DFT results

Crystal  Symmetry  Case  Theory  Remark  Result
tetragonal Pb₂CoMn₄  I4/mcm  -  r²SCAN  -  modulus of rigidity 28 GPa; modulus of elasticity in tension 72 GPa
24R-silicon carbide  -  Ne interstitial (Neᵢ)  the study of a defect (r2SCAN, against HSE06's band edges)  -  formation energy of the defect with the Fermi level at mid-gap, under growth conditions that favour it 6.35 eV; interstitial formation energy at mid-gap (elemental reference) 6.35 eV
Rh2Sn3S3  R-3  -  r2SCAN+rVV10  -  net magnetic moment μ 0.00 μB per atom
orthorhombic Zn₂LiBS₄  Pnma  -  HSE06  -  cell volume per atom 17.9 A^3/atom
orthorhombic CaSc₇V₇O₃₂S  I222  -  HSE06  -  calculated band gap 4.37 eV
orthorhombic SiOSe  Pnma  -  rev-vdW-DF2  -  ΔHf -1.56 eV atom⁻¹
orthorhombic copper vanadium selenide (Cu₃VSe₄)  Pmn2₁  (110) slab  r²SCAN  -  ionization potential 5.35 eV
B7AsP6  P3m1  -  r²SCAN  -  crystal density 3.34 g/cc; energy above the convex hull of competing phases 29 meV/atom; cohesive energy of the solid 5.16 eV atom⁻¹
orthorhombic GaInAs₂  Pca2₁  -  r2SCAN+rVV10  -  cell volume per atom 25.1 A^3/atom
tetragonal Al₂TaTi  P4/mmm  -  OFR2  -  ΔHf -0.35 eV atom⁻¹
orthorhombic V₂SiO₄  Pmma  -  r²SCAN  the magnetic order is undecided  net magnetic moment μ 0.00 μB per atom
rhombohedral CdHgTeS  R3m  -  r2SCAN+rVV10  -  bulk modulus 50 GPa
TlScSiS4  C2/m  -  r²SCAN  -  net magnetic moment μ 0.00 μB per atom
Pb2NiF6  P-3  -  r2SCAN+U+rVV10  -  modulus of rigidity 32 GPa; modulus of elasticity in tension 84 GPa
NaSrPd4Si4  P4mm  -  r²SCAN  -  ΔHf -0.57 eV atom⁻¹
orthorhombic Ga₄As₂S₃(310) surface  Cmc2₁  -  r2SCAN+rVV10  -  surface energy per unit area 0.64 J m⁻²